DFT results

compound	symmetry	case	theory	remark	result
cubic ordered In0.25Al0.75As	#215	-	DFT-r2SCAN	-	E above hull 11 meV atom⁻¹; cohesive energy 3.64 eV per atom; calculated density 4.26 g/cm^3
orthorhombic AlOCl	#59	(001) slab, Cl termination above Al, from the bulk band edges	r2SCAN+rVV10	-	ionization energy 8.22 eV
zinc-blende ZnS	F-43m	Ag on Zn's site next to a vacancy of Zn	DFT-HSE06	Ag_Zn–v_Zn(+1) can rearrange into a lower defect; the host may rearrange around Ag_Zn–v_Zn(+1); Ag_Zn–v_Zn can rearrange into a lower defect; shallow levels aren't counted	highest stable charge state q_max 1 e
3C-GaP	-	sulfur–vacancy complex (S(P)–V(P))	DFT-HSE06	S_P–v_P can rearrange into a lower defect; v_P can rearrange into a lower defect	association energy (Fermi level at the valence band maximum, > 0 is attractive) -0.47 eV
monoclinic ordered SrSe0.25S0.75	#12	lithium replacing strontium (Li(Sr)), Wyckoff site 4i, x = 0.37, y = 0, z = 0.13	r2SCAN+rVV10 with HSE06 band edges	further charges may be stable	unpaired electron number in the q = 0 state 1; unpaired electron number in the q = -1 state 0.00
η-Sn4Au	#68	dilute limit of Co doping	DFT-r2SCAN	it replaces Au; with a chemical potential of -0.29 eV for the replaced atom	heat of solution ΔH_sol from the pure element 0.00 eV
tetragonal ordered Cd0.2Zn0.8Se	#119	cadmium vacancy (V(Cd)), growth conditions most conducive to defect formation	r2SCAN with HSE06 band edges	-	formation energy in the +2 charge state with the Fermi level at the valence band maximum 1.39 eV; formation energy in the +1 charge state with the Fermi level at the valence band maximum 2.10 eV; formation energy in the 0 charge state with the Fermi level at the valence band maximum 2.17 eV; formation energy in the -1 charge state with the Fermi level at the valence band maximum 2.22 eV; formation energy in the -2 charge state with the Fermi level at the valence band maximum 3.16 eV
SbTe	P-3m1	neutral Te vacancy, site 2d at 1/3 2/3 0.06, Te-rich	r2SCAN+rVV10	-	formation enthalpy 1.57 eV